Crystal; Space group; System; Functional; Remark; Result
Ta6As5P; P-62m; -; MACE-MPA-0 (machine-learned potential); -; ΔH_f -0.55 eV/atom
MgZn3Se3Te; P3m1; -; DFT (PBEsol); without LO-TO splitting; highest-frequency Γ mode without LO–TO splitting 302 cm-1
K2CdSnBr6; R3; -; PET-MAD-S 1.6 (machine-learned potential); -; "second-order elastic constant C44 8.08 GPa; ν_H 0.359; polycrystalline longitudinal sound velocity 2.957 km s⁻¹; S-wave velocity of the polycrystalline material 1.386 km s⁻¹; Debye temperature (elastic) 142.6 K"
Cu4SnGeS6; Cm; -; r2SCAN+D3(BJ)-ATM; -; V/N 18.9 A^3/atom
NbCu3; I4/mmm; -; PET-OMat-S (machine-learned potential); -; compression modulus 154 GPa
Hf4CN; I-4m2; -; HSE06 hybrid DFT; doubtful: it includes the strain energy of another functional's geometry; ΔH_f -0.99 eV/atom
Cu2PtNi; Pmmm; -; DFT (PBEsol); without LO-TO splitting; highest-frequency Γ mode without LO–TO splitting 258 cm-1
TiMo2TaSi4; Pmm2; -; r2SCAN meta-GGA; -; V/N 15.1 A^3/atom
KNa2Au3SbP; R3m; biaxially strained by +0.8% in the (0001) plane; PET-OMat-S (machine-learned potential); without LO-TO splitting; highest-frequency Γ mode without LO–TO splitting 319 cm-1
BaCrF6; R-3m; at 4 GPa; r2SCAN meta-GGA; doubtful: the run may have ended in a false, metastable or unconverged electronic or spin state; lowest ω_opt(Γ) (< 0 if imaginary) -656.0 cm-1
OsO2; P42/mnm; +5.4% shear strain between [110] and [001]; DFT-LDA; -; near-Fermi-level density of states (DOS, window half-width ≈ 0.2 eV) 0.534 states/eV per atom
RbScTeSe; P1; -; r2SCAN meta-GGA; -; static dielectric constant κ 14.3
Ba2LuFeO6; Fm-3m; -; AM05; not the ground state; V/N 13.2 A^3/atom
CdGeN2 (cadmium germanium nitride); R3m; -; r2SCAN+rVV10; -; near-Fermi-level density of states (DOS, window half-width ≈ 0.2 eV) 0.115 states/eV per atom
ε-dititanium nitride; P42/mnm; biaxially strained by -3% in the (110) plane; DFT (PBEsol); without LO-TO splitting; highest-frequency Γ mode without LO–TO splitting 742 cm-1
Pb2Sn2S3Se; R-3m; -; r2SCAN meta-GGA; -; "a-axis lattice constant 4.204 Å; lattice parameter c 41.20 Å; ρ_calc 6.532 g/cc; mean nearest-neighbour distance 2.954 Å"